Simulation summary

Task: estimate the N12 result for a thin (10-11)-oriented layer of hafnium diboride (about 15 Å thick).
Answer: N(E) within ~0.2 eV of EF 0.185 states/eV per atom

Task: estimate the optB88-vdW result for the (11-20) surface of TiIrGe (P-6m2) (4.2 Å film).
Answer: N(E) within ~0.2 eV of EF 0.967 states/eV per atom

Task: estimate the HSEsol result for the (110) surface of Pt5Cu (C2/m) (8.0 Å film).
Answer: N(E) within ~0.2 eV of EF 0.748 states/eV per atom

Task: estimate the r2SCAN+SOC result for the Ti4TaAl5 (110) surface (#123) (5.9 Å film).
Answer: N(E) within ~0.2 eV of EF 0.970 states/eV per atom

Task: estimate the PBEsol+U result for U2O2Te (#139) (remark: doubtful).
Answer: N(E) within ~0.2 eV of EF 1.407 states/eV per atom and near-EF spin polarization 98.70 %

Q: What does PBEsol give for the HfTa2NbC4 (11-20) surface (#160) (4.8 Å film)?
A: The N(E) within ~0.2 eV of EF is 0.647 states/eV per atom.

Task: estimate the LDA+SOC result for WFeIr2 (#139).
Answer: N(E) within ~0.2 eV of EF 0.893 states/eV per atom, largest local spin magnetic moment μ_spin 1.718 μB and largest magnitude of the atomic orbital moment μL 0.124 μB

Q: What does PBEsol give for SrRh2Sn2 (#139)?
A: The N(E) within ~0.2 eV of EF is 0.407 states/eV per atom, the Voigt–Reuss–Hill shear modulus is 38.78 GPa, the E_Hill is 101.3 GPa, the single-crystal elastic constant C11 is 131.7 GPa, the single-crystal elastic constant C12 is 69.63 GPa and the single-crystal elastic constant C13 is 62.78 GPa.

Q: What does PBEsol give for the (110) surface of η-Mn3N2 (I4/mmm) (5.9 Å film) (remark: not the ground state)?
A: The N(E) within ~0.2 eV of EF is 0.755 states/eV per atom, the near-EF spin polarization is -1.11 % and the largest local spin magnetic moment μ_spin is 2.447 μB.

Q: What does MS0 give for the ZrWO4 (110) surface (#141) (7.0 Å film)?
A: The N(E) within ~0.2 eV of EF is 0.423 states/eV per atom.

Task: estimate the r²SCAN result for the Sc2PBi (11-20) surface (#160) (5.6 Å film).
Answer: N(E) within ~0.2 eV of EF 0.696 states/eV per atom

Q: What does PBEsol give for the LaPdAuAg (11-20) surface (#160) (4.6 Å film)?
A: The N(E) within ~0.2 eV of EF is 0.453 states/eV per atom.

Q: What does r2SCAN+D3(BJ) give for SbVS4 (#12)?
A: The N(E) within ~0.2 eV of EF is 0.307 states/eV per atom, the near-EF spin polarization is 76.25 % and the largest local spin magnetic moment μ_spin is 1.591 μB.

Task: estimate the optB88-vdW result for the AuAg3In8 (111) surface (#221) (7.6 Å film) (remark: doubtful).
Answer: N(E) within ~0.2 eV of EF 0.327 states/eV per atom

Task: estimate the BEEF-vdW result for the Fr2WBr6 (111) surface (#225) (6.2 Å film).
Answer: N(E) within ~0.2 eV of EF 1.702 states/eV per atom

Q: What does r2SCAN+rVV10 give for the CaCu2Si (10-10) surface (#194) (10.5 Å film) (remark: doubtful)?
A: The N(E) within ~0.2 eV of EF is 0.432 states/eV per atom.